Calculated properties

* CoLuH₃ (Cmcm), neutral Co vacancy (V(Co)), 30-atom supercell, elemental reference states: r²SCAN+rVV10 energy of formation 0.79 eV
* Mn₈Nb₂TiZr (P3m1): HISS (remark: doubtful: the cells may be in different spin or electronic states, so their differences needn't come from the stated change) density of states N(E) averaged over approximately EF ± 0.4 eV 0.580 states/eV per atom, excess enthalpy over a mechanical mixture of P-3m1 ZrNbMn₄ and P-3m1 TiNbMn₄ 746.8 meV per atom